Calculated properties

melt-quenched amorphous La2O3-doped SiO2 (16.3 mol% La2O3) by r²SCAN+rVV10 (remark: a learned potential made the glass; this method failed its lab check; its conductivities tend to be low) => AF thermal conductivity at 100 K 0.351 W/(m·K), AF thermal conductivity at 150 K 0.464 W/(m·K), AF thermal conductivity at 200 K 0.545 W/(m·K), AF thermal conductivity at 250 K 0.604 W/(m·K), AF thermal conductivity at 400 K 0.712 W/(m·K), AF thermal conductivity at 500 K 0.752 W/(m·K)
amorphous Ge5Te89Se6 by r²SCAN+rVV10 (remark: a learned potential made the glass; this method failed its lab check; its conductivities tend to be low) => AF thermal conductivity at 100 K 0.132 W/(m·K), AF thermal conductivity at 150 K 0.136 W/(m·K), AF thermal conductivity at 200 K 0.138 W/(m·K), AF thermal conductivity at 250 K 0.138 W/(m·K), AF thermal conductivity at 400 K 0.139 W/(m·K), AF thermal conductivity at 500 K 0.139 W/(m·K)
melt-quenched amorphous Al0.79Y0.21O1.5 by r²SCAN+rVV10 (remark: a learned potential made the glass; this method failed its lab check; its conductivities tend to be low) => AF thermal conductivity at 100 K 0.500 W/(m·K), AF thermal conductivity at 150 K 0.761 W/(m·K), AF thermal conductivity at 200 K 0.959 W/(m·K), AF thermal conductivity at 250 K 1.10 W/(m·K), AF thermal conductivity at 400 K 1.35 W/(m·K), AF thermal conductivity at 500 K 1.43 W/(m·K)
melt-quenched amorphous Ta2O5-SiO2 (46.2 mol% SiO2, balance Ta2O5) by r²SCAN+rVV10 (remark: a learned potential made the glass; this method failed its lab check; its conductivities tend to be low) => AF thermal conductivity at 600 K 0.778 W/(m·K)
melt-quenched amorphous Al2O3-doped SiO2 (9.3 mol% Al2O3) by r²SCAN+rVV10 (remark: a learned potential made the glass; this method failed its lab check; its conductivities tend to be low) => AF thermal conductivity at 100 K 0.444 W/(m·K), AF thermal conductivity at 150 K 0.623 W/(m·K), AF thermal conductivity at 200 K 0.749 W/(m·K), AF thermal conductivity at 250 K 0.841 W/(m·K), AF thermal conductivity at 400 K 1.01 W/(m·K), AF thermal conductivity at 500 K 1.07 W/(m·K)
melt-quenched amorphous La2O3-doped HfO2 (11.1 mol% La2O3) by r²SCAN+rVV10 (remark: a learned potential made the glass; this method failed its lab check; its conductivities tend to be low) => AF thermal conductivity at 600 K 0.922 W/(m·K)
melt-quenched amorphous Al2O3-HfO2-SiO2 (36.1 mol% Al2O3 and 15 mol% SiO2, balance HfO2) by r²SCAN+rVV10 (remark: a learned potential made the glass; this method failed its lab check; its conductivities tend to be low) => AF thermal conductivity at 100 K 0.365 W/(m·K), AF thermal conductivity at 150 K 0.546 W/(m·K), AF thermal conductivity at 200 K 0.688 W/(m·K), AF thermal conductivity at 250 K 0.796 W/(m·K), AF thermal conductivity at 400 K 0.980 W/(m·K), AF thermal conductivity at 500 K 1.04 W/(m·K)
melt-quenched amorphous ZrO2-HfO2-Lu2O3 (39.6 mol% HfO2 and 4.2 mol% Lu2O3, balance ZrO2) by r²SCAN+rVV10 (remark: a learned potential made the glass; this method failed its lab check; its conductivities tend to be low) => AF thermal conductivity at 600 K 1.08 W/(m·K)
melt-quenched amorphous Se60Ge24S16 by r²SCAN+rVV10 (remark: a learned potential made the glass; this method failed its lab check; its conductivities tend to be low) => AF thermal conductivity at 600 K 0.134 W/(m·K)
amorphous Ge23In15Te62 by r²SCAN+rVV10 (remark: a learned potential made the glass; this method failed its lab check; its conductivities tend to be low) => AF thermal conductivity at 100 K 0.131 W/(m·K), AF thermal conductivity at 150 K 0.136 W/(m·K), AF thermal conductivity at 200 K 0.138 W/(m·K), AF thermal conductivity at 250 K 0.139 W/(m·K), AF thermal conductivity at 400 K 0.140 W/(m·K), AF thermal conductivity at 500 K 0.141 W/(m·K)
melt-quenched amorphous Se73Si15Ge12 by r²SCAN+rVV10 (remark: a learned potential made the glass; this method failed its lab check; its conductivities tend to be low) => AF thermal conductivity at 600 K 0.141 W/(m·K)
amorphous In72Zn17Al11 oxide by r²SCAN+rVV10 (remark: a learned potential made the glass; this method failed its lab check; its conductivities tend to be low) => AF thermal conductivity at 100 K 0.441 W/(m·K), AF thermal conductivity at 150 K 0.576 W/(m·K), AF thermal conductivity at 200 K 0.669 W/(m·K), AF thermal conductivity at 250 K 0.733 W/(m·K), AF thermal conductivity at 400 K 0.829 W/(m·K), AF thermal conductivity at 500 K 0.857 W/(m·K)
melt-quenched amorphous Ta2O5-Nb2O5 (40 mol% Nb2O5, balance Ta2O5) by r²SCAN+rVV10 (remark: a learned potential made the glass; this method failed its lab check; its conductivities tend to be low) => AF thermal conductivity at 100 K 0.378 W/(m·K), AF thermal conductivity at 150 K 0.508 W/(m·K), AF thermal conductivity at 200 K 0.599 W/(m·K), AF thermal conductivity at 250 K 0.664 W/(m·K), AF thermal conductivity at 400 K 0.774 W/(m·K), AF thermal conductivity at 500 K 0.811 W/(m·K)
melt-quenched amorphous Sc2O3-doped Ta2O5 (12 mol% Sc2O3) by r²SCAN+rVV10 (remark: a learned potential made the glass; this method failed its lab check; its conductivities tend to be low) => AF thermal conductivity at 100 K 0.365 W/(m·K), AF thermal conductivity at 150 K 0.492 W/(m·K), AF thermal conductivity at 200 K 0.583 W/(m·K), AF thermal conductivity at 250 K 0.650 W/(m·K), AF thermal conductivity at 400 K 0.764 W/(m·K), AF thermal conductivity at 500 K 0.802 W/(m·K)
amorphous Hf52Zr31Si17 oxide by r²SCAN+rVV10 (remark: a learned potential made the glass; this method failed its lab check; its conductivities tend to be low) => AF thermal conductivity at 600 K 0.940 W/(m·K)
amorphous Ta56Sc44 oxide by r²SCAN+rVV10 (remark: a learned potential made the glass; this method failed its lab check; its conductivities tend to be low) => AF thermal conductivity at 100 K 0.396 W/(m·K), AF thermal conductivity at 150 K 0.563 W/(m·K), AF thermal conductivity at 200 K 0.686 W/(m·K), AF thermal conductivity at 250 K 0.775 W/(m·K), AF thermal conductivity at 400 K 0.920 W/(m·K), AF thermal conductivity at 500 K 0.966 W/(m·K)
melt-quenched amorphous SiO2-Y2O3-La2O3-ZrO2 (15.9 mol% Y2O3, 11.5 mol% La2O3 and 7.6 mol% ZrO2, balance SiO2) by r²SCAN+rVV10 (remark: a learned potential made the glass; this method failed its lab check; its conductivities tend to be low) => AF thermal conductivity at 100 K 0.380 W/(m·K), AF thermal conductivity at 150 K 0.504 W/(m·K), AF thermal conductivity at 200 K 0.587 W/(m·K), AF thermal conductivity at 250 K 0.645 W/(m·K), AF thermal conductivity at 400 K 0.744 W/(m·K), AF thermal conductivity at 500 K 0.778 W/(m·K)
melt-quenched amorphous Te58S22Ge20 by r²SCAN+rVV10 (remark: a learned potential made the glass; this method failed its lab check; its conductivities tend to be low) => AF thermal conductivity at 600 K 0.128 W/(m·K)
amorphous Si95Sr5 oxynitride with 93% N by r²SCAN+rVV10 (remark: a learned potential made the glass; this method failed its lab check; its conductivities tend to be low) => AF thermal conductivity at 100 K 0.448 W/(m·K), AF thermal conductivity at 150 K 0.746 W/(m·K), AF thermal conductivity at 200 K 0.983 W/(m·K), AF thermal conductivity at 250 K 1.16 W/(m·K), AF thermal conductivity at 400 K 1.48 W/(m·K), AF thermal conductivity at 500 K 1.59 W/(m·K)
amorphous Si51C21N15H13 at 2.253 g/cm³ by r²SCAN+rVV10 (remark: a learned potential made the glass; this method failed its lab check; its conductivities tend to be low) => AF thermal conductivity at 600 K 0.907 W/(m·K)
amorphous Ta55Hf27Al18 oxide by r²SCAN+rVV10 (remark: a learned potential made the glass; this method failed its lab check; its conductivities tend to be low) => AF thermal conductivity at 100 K 0.358 W/(m·K), AF thermal conductivity at 150 K 0.490 W/(m·K), AF thermal conductivity at 200 K 0.589 W/(m·K), AF thermal conductivity at 250 K 0.664 W/(m·K), AF thermal conductivity at 400 K 0.793 W/(m·K), AF thermal conductivity at 500 K 0.837 W/(m·K)
amorphous Hf54La46 oxide by r²SCAN+rVV10 (remark: a learned potential made the glass; this method failed its lab check; its conductivities tend to be low) => AF thermal conductivity at 100 K 0.408 W/(m·K), AF thermal conductivity at 150 K 0.543 W/(m·K), AF thermal conductivity at 200 K 0.640 W/(m·K), AF thermal conductivity at 250 K 0.706 W/(m·K), AF thermal conductivity at 400 K 0.807 W/(m·K), AF thermal conductivity at 500 K 0.837 W/(m·K)
melt-quenched amorphous Ge0.1429Te0.8571 by r²SCAN+rVV10 (remark: a learned potential made the glass; this method failed its lab check; its conductivities tend to be low) => AF thermal conductivity at 600 K 0.132 W/(m·K)
melt-quenched amorphous Si0.58C0.08N0.29H0.05 (mass density 2.353 g cm⁻³) by r²SCAN+rVV10 (remark: a learned potential made the glass; this method failed its lab check; its conductivities tend to be low) => AF thermal conductivity at 100 K 0.375 W/(m·K), AF thermal conductivity at 150 K 0.548 W/(m·K), AF thermal conductivity at 200 K 0.663 W/(m·K), AF thermal conductivity at 250 K 0.740 W/(m·K), AF thermal conductivity at 400 K 0.860 W/(m·K), AF thermal conductivity at 500 K 0.897 W/(m·K)